Hf2Ti3CN4 in R-3m, neutral Ti vacancy (site 2 of 2), 40-atom cell | optB88-vdW | density of states within about 0.4 eV of the Fermi energy 0.360 states/eV per atom
trigonal W3TaS6Te2 in P3m1, #156, As atom occupying a Te lattice site (AsTe) (next to 3 Ta), sublattice concentration 1/6 | PBE+D3(BJ) | density of states within about 0.4 eV of the Fermi energy 0.244 states/eV per atom
orthorhombic RuSrO3 in Cmcm, #63 | rSCAN | density of states within about 0.4 eV of the Fermi energy 0.576 states/eV per atom
orthorhombic Al4MoTi in Amm2, #38, ε_biaxial = -1%, strain plane (010) in the ordered-cell basis | GGA-PBEsol | density of states within about 0.4 eV of the Fermi energy 0.619 states/eV per atom
hexagonal Al5Mo in P6322, #182, neutral vacancy on the Mo sublattice (VMo), supercell size: 48 atoms | r²SCAN | density of states within about 0.4 eV of the Fermi energy 0.223 states/eV per atom
rhombohedral AlInNSb in R3m, #160, neutral vacancy on the Sb sublattice (VSb), supercell size: 28 atoms | revTPSS | density of states within about 0.4 eV of the Fermi energy 0.202 states/eV per atom
MoRe3S4Te4 in R3m, Sb substituting for Te (next to 3 Re), 1 in 8 | r²SCAN (remark: doubtful: the average over energy may be far from the value at the Fermi level itself, and can even change the other way) | density of states within about 0.4 eV of the Fermi energy 0.253 states/eV per atom
4H-NbSe2 in P-6m2 | MS2 (remark: doubtful) | density of states within about 0.4 eV of the Fermi energy 0.692 states/eV per atom
GaNb4Se8 in F-43m | GGA-PBEsol (remark: doubtful) | density of states within about 0.4 eV of the Fermi energy 0.468 states/eV per atom
C1b SnPtMn, Co atom occupying a Mn lattice site (CoMn), sublattice concentration 1/8 | GGA-PBEsol | density of states within about 0.4 eV of the Fermi energy 0.506 states/eV per atom | spin polarization near EF -5.45 % | M_tot per cell 27.42 μB | highest spin magnetic moment among all atomic sites 3.629 μB
Fe8CN in Fm-3m | GGA-PBE | density of states within about 0.4 eV of the Fermi energy 1.077 states/eV per atom | spin polarization near EF -38.85 % | highest spin magnetic moment among all atomic sites 2.990 μB
Ti3C2Ge in P63/mmc, Sn substituting for Ge, 25% Sn | GGA-PBE | density of states within about 0.4 eV of the Fermi energy 0.307 states/eV per atom